1. cubic magnesium oxide (MgO) (space group #225), B–N complex (B_Mg–N_O), charge -2, C4v symmetry, local vibrational mode: the only one, mainly a stretch of B-N: HSE06 at r²SCAN's lattice (remark: its lab check passed, but had no case like this) harmonic frequency ω 1455 cm-1
2. silylated α-cristobalite SiO2(101) (OSiMe3 coverage 2.4 nm⁻², OH coverage 2.4 nm⁻²), band of the antisymmetric deformation of CH3 bonded to Si (4 modes per cell) at the reacting site before the step O-H* + SiMe3(NMe2) → O-SiMe3* + HNMe2, 1.6 nm² cell: DFT-PBEsol (remark: such values missed their lab check in r2SCAN+rVV10; one of several forms of this termination) intensity-weighted mean harmonic frequency 1385 cm-1
3. hydroxylated monoclinic HfO2(-111), with 2.3 terminal OH and 2.3 bridging OH per nm², band of the antisymmetric C-F stretch of CF bonded to C and two F (the lower in wavenumber of 2 such; one mode per cell) at the reacting site after the step OH* + CF3COOH → O2CCF3* + H2O, 1.3 nm² cell: r²SCAN+rVV10 (remark: such values missed their lab check in r2SCAN+rVV10; the product may have lower forms) harmonic frequency ω 1133 cm-1, harmonic band position after H → D exchange 1132 cm-1
4. beta-Ga2O3 (space group C2/m), Si on Ga's site next to Ti on Ga's site, charge +1, at a 4-fold site of Ga and a 6-fold site of Ga, Cs symmetry, local vibrational mode: the 2nd highest of 4, mainly a stretch of O-Si: DFT (r2SCAN) (remark: its lab check passed, but had no case like this) harmonic frequency ω 891 cm-1, wavenumber ν̃ in the harmonic approximation (Si-30 replacing Si-28 on the defect's Si site) 880 cm-1, harmonic wavenumber after ¹⁶O → ¹⁸O isotopic substitution of one oxygen atom 1.65 Å from the defect's silicon 874 cm-1
5. amorphous Al2O3 with 7.2 OH/nm², band of the Al-O stretch of OH bonded to Al and Hf (one mode per cell) at the reacting site after the step O-H* + HfCl4 → O-HfCl3* + HCl, 1.1 nm² cell: rev-vdW-DF2 (remark: such values missed their lab check in r2SCAN+rVV10; one small patch, and a learned potential made the glass; other bonds also changed, which the equation doesn't show; the product may have lower forms) harmonic frequency ω 615 cm-1
6. β-Si3N4(0001) with 6.0 OH and 6.0 NH per nm², band of the antisymmetric Hf-N stretch of N bonded to two C and Hf (mixed with the rock of CH3 bonded to N; symmetric N-C stretch of CH3 bonded to N; 2 modes per cell) at the reacting site after the step O-H* + Hf(NMe2)4 → O-Hf(NMe2)3* + HNMe2, 1.5 nm² cell: rev-vdW-DF2 (remark: such values missed their lab check in r2SCAN+rVV10; the product may have lower forms) intensity-weighted mean harmonic frequency 529 cm-1
7. wurtzite OZn (space group #186), Li on the Zn site (Li_Zn), charge -1, C3v symmetry, local vibrational mode: the highest of 2, 2-fold degenerate, in a phonon gap: DFT (r2SCAN) (remark: its lab check passed, but had no case like this) harmonic frequency ω 353 cm-1, vibrational frequency in the harmonic approximation with lithium-6 rather than lithium-7 in the defect centre 356 cm-1
8. bare Mo(110), band of the in-plane vibration of H bonded to three Mo (the higher in wavenumber of 2 such; one mode per cell) at the reacting site after the step AlHMe2 → AlMe2* + H*, 1.1 nm² cell: rev-vdW-DF2 (remark: such values missed their lab check in r2SCAN+rVV10; the product may have lower forms) harmonic frequency ω 803 cm-1
9. H-passivated Si(100)-2×1 surface made up of H–Si–Si–H dimers, band of the skeletal bend at C bonded to two C and O (mixed with the skeletal bend at Ir bonded to four O and Si; the 4th highest in wavenumber of 4 such; 2 modes per cell) at the reacting site after the step Si-H* + Ir(acac)3 → Si-Ir(acac)2* + Hacac, 1.2 nm² cell: rev-vdW-DF2 (remark: the product may have lower forms) intensity-weighted mean harmonic frequency 425 cm-1
10. 2H-AlN, B–Mg complex (B_Al–Mg_Al), charge 0, Cs symmetry, local vibrational mode: the 2nd highest of 3: PBEsol at r²SCAN's lattice (remark: may lie within the host's longitudinal optical band) harmonic frequency ω 939 cm-1
11. cubic Y2O3 (space group Ia-3), Hf on Y's site next to interstitial H, charge 0, C1 symmetry, local vibrational mode: the 3rd highest of 3: HSE06 at r²SCAN's lattice harmonic frequency ω 942 cm-1
12. clean Ru(0001), band of the wag of CH2 bonded to three Ru (one mode per cell) at the reacting site after the step Me* → CH2* + H* (earlier: Me is adsorbed alone), 1.0 nm² cell: DFT-PBEsol (remark: such values missed their lab check in r2SCAN+rVV10; the product may have lower forms) harmonic frequency ω 650 cm-1
13. amorphous InGaZnO4 with 6.9 OH per nm², band of the Si-O stretch of OH bonded to Ga and Si (one mode per cell) at the reacting site after the step O-SiH2(NHtBu)* + H2O → O-SiH2(OH)* + tBuNH2 (earlier: SiH2(NHtBu)2 binds at O-H and loses NHtBu as tBuNH2), 1.2 nm² cell: r²SCAN+rVV10 (remark: such values missed their lab check in r2SCAN+rVV10; one small patch, and a learned potential made the glass; the product may have lower forms) harmonic frequency ω 822 cm-1, harmonic band position after H → D exchange 824 cm-1
14. wurtzite GaN (space group #186), S on the N site (S_N), charge +1, C3v symmetry, local vibrational mode: the highest of 2, in a phonon gap: RPBE at r²SCAN's lattice (remark: its lab check passed, but had no case like this) harmonic frequency ω 401 cm-1
15. clean Rh(111), band of the antisymmetric deformation of CH3 bonded to C (the higher in wavenumber of 2 such; one mode per cell) at the reacting site before the step Et* + H* → C2H6 (earlier: C2H6 dissociates at a bond to H), 1.0 nm² cell: rev-vdW-DF2 (remark: such values missed their lab check in r2SCAN+rVV10) harmonic frequency ω 1414 cm-1
16. hafnon (HfO4Si), B–Si complex (B_Si–Si_Hf), charge -1, Cs symmetry, local vibrational mode: the highest of 3, mostly of atoms other than the defect's B, in a phonon gap: RPBE at r²SCAN's lattice (remark: its lab check passed, but had no case like this) harmonic vibrational frequency (96-site supercell, single k-point) 822 cm-1